DFT results

Se7Sn5 [C2/m]
functional: r²SCAN+rVV10
energy of formation: -0.43 eV per atom

Bi2NiO6Pt [R3]
functional: r²SCAN+U
mean on site force constant (Bi): 163 N/m
mean on site force constant (Ni): 178 N/m
mean on site force constant (Pt): 648 N/m
mean on site force constant (O): 173 N/m

chalcopyrite As2SiZn, p-type transport
functional: HSE06+SOC
Seebeck coefficient at 600 K (doping 1e+18 per cm³): 549 μV/K
Seebeck coefficient at 600 K (doping 1e+19 per cm³): 357 μV/K
Seebeck coefficient at 600 K (doping 1e+20 per cm³): 191 μV/K
Seebeck coefficient at 600 K (doping 1e+21 per cm³): 80 μV/K

K4ZnAs2 [R-3m]
functional: r²SCAN+rVV10
rms displacement at 298 K (K, c): 0.204 Å
rms displacement at 298 K (K, perpendicular to c): 0.167 Å
rms displacement at 298 K (Zn, c): 0.139 Å
rms displacement at 298 K (Zn, perpendicular to c): 0.145 Å
rms displacement at 298 K (As, c): 0.138 Å
rms displacement at 298 K (As, perpendicular to c): 0.159 Å